First-principles data

Task: estimate the r2SCAN ΔSCF on r2SCAN+rVV10 geometries result for an O atom (in C2CoNO3; bonded to N) of reacted Co(CO)3(NO) (split into C2CoNO3 (on Rh) and CO (on Rh)) on bare Rh(111) (coverage 1.01 per nm²) (remark: its lab check passed, but had no case like this; other products may be lower; a charge-transfer final state, so the main line may lie higher).
Answer: core-level O 1s binding energy (from the Fermi level, calibrated to one measured line) 532.26 eV

Q: What does r2SCAN+rVV10 give for an inhibitor layer of 1-octanethiol (bound by OctSH → C8H17S* + ½ H2) on clean Mo(110) surface (0.7 molecules per nm² in a 1.54 nm² surface cell)?
A: The work function is 3.80 eV.

Task: estimate the PBE0-D3(BJ)/SMD//B3LYP-D4 result for HF attack on a GeH2(OH)-TeGeH3 cluster representing GeTe with Ge–Te bond rupture in aqueous medium (3 extra explicit H2O, [etchant] = 1 M, associative pathway) (remark: this method missed its lab check).
Answer: Gibbs energy of the reactant complex relative to the separated reactants (25 °C) 13.8 kJ/mol, Gibbs energy of the first transition state relative to the separated reactants (Ge-F forms and 2 H transfers, 25 °C) 53.1 kJ/mol, Gibbs energy of the intermediate relative to the separated reactants (adduct, 25 °C) 49.5 kJ/mol, Gibbs energy of the second transition state relative to the separated reactants (Ge-Te breaks, 25 °C) 66.0 kJ/mol and Gibbs energy of the product complex relative to the separated reactants (25 °C) 52.7 kJ/mol

Q: What does r2SCAN with semicore states give for an O atom (bonded to 1 In and 3 Zn at 1.92 to 2.05 Å) in amorphous In-Ga-Zn-O (In:Ga:Zn = 2:1:2) (defect-free, melt-quenched sample 1) (remark: such values missed their lab check; a learned potential made the glass)?
A: The quadrupole coupling C_Q of ¹⁷O is 1.56 MHz.

Q: What does r2SCAN-D4/SMD//B3LYP-D4 with no outer waters give for the aqueous conversion of [Zr(CHO2)(OH)3(H2O)2] (distorted octahedral, singlet, ligand bound by 1 carboxyl O) to [Zr(CHO2)(OH)3(H2O)] (octahedral, singlet, ligand bound by 2 carboxyl O) (balanced by liquid water; ligand, in any protonation state: formate) (remark: not checked against measurements)?
A: The standard Gibbs energy change at 25 °C is 14.1 kJ/mol.

Task: estimate the binary-encounter-Bethe (BEB) theory on Hartree-Fock orbitals with an ωB97M-V threshold result for gaseous MoCl3(NCMe) (name: (acetonitrile)trichloromolybdenum) (remark: not checked against measurements; Hartree-Fock's electronic state may differ from DFT's).
Answer: total electron-impact ionization cross section at 50 eV 18.8 Å², total electron-impact ionization cross section at 70 eV 19.8 Å², total electron-impact ionization cross section at 100 eV 19.3 Å², total electron-impact ionization cross section at 200 eV 15.2 Å², total electron-impact ionization cross section at 500 eV 8.90 Å² and total electron-impact ionization cross section at 1000 eV 5.38 Å²

Q: What does RPBE give for a 6-atom Pt cluster on bare distorted cubic TaN(100) (not reacted with the substrate) (remark: the same calculation in r2SCAN+rVV10 missed its lab check; the thin slab's layers came apart, and that gain counts as binding; a soft, vacancy-free slab, unlike the real crystal)?
A: The energy of the heaped or upright form less the flat-lying form is 1.14 eV.

Task: estimate the r2SCAN+rVV10 result for Cu_4 cluster on the clean AlN(10-10) surface (most stable of the structures adsorbed flat) (remark: the flat form isn't level).
Answer: shortest Cu-Cu distance within the cluster 2.26 Å, shortest distance to a surface N atom 1.92 Å, net Bader charge on the cluster -0.34 e, net Hirshfeld spin moment on the cluster 0.0 μB and adhesion energy against the free cluster frozen in this shape (positive if bound) 6.30 eV

Q: What does RPBE give for the C54-TiSi2(001)/O (28.8 nm⁻²)/C54-TiSi2(001) junction (close-packed rows parallel across the stack, lowermost layer listed first, axes a, b, c in order of increasing length) (remark: the same calculation in r2SCAN missed its lab check; an idealized interface; a lower structure may exist)?
A: The work of separation (at the weakest cut) is 0.65 J/m².

Q: What does r2SCAN-D4/SMD//B3LYP-D4 give for HF2⁻-induced Si–C bond scission in SiF3–CH3 (low-k OSG cluster model) in aqueous solution (3 extra explicit H2O, [etchant] = 1 M, associative pathway) (remark: this method missed its lab check)?
A: The Gibbs energy of the product complex relative to the separated reactants (25 °C) is -100.2 kJ/mol.

Q: What does DFT (PBEsol) give for a single Ni adatom on 1L-MoS2 (not reacted with the substrate) (remark: the same calculation in r2SCAN+rVV10 missed its lab check)?
A: The binding energy against the free atom (positive if bound) is 4.04 eV.

Q: What does DFT (PBEsol) give for wurtzite AlN with Y on 8.33% of the cation sites, with the dopants filling whole columns along c (stress-free, Al44Y4N48 cell) (remark: not checked against measurements)?
A: The lattice constant a is 3.170 Å and the lattice constant c is 5.032 Å.